Compound, Symmetry, System, Method, Remark, Result
ordered GeS0.5Te0.5, Pm, -, DFT-PBEsol, doubtful, optical constant n at 589 nm 4.539
NbMoRu2Co2, P-6m2, 1/1 SL, DFT-r2SCAN, doubtful: two programs disagree under PBEsol, optical constant n at 589 nm 5.258; extinction coefficient κ (λ = 589 nm) 5.024; extinction coefficient κ (λ = 193 nm) 2.927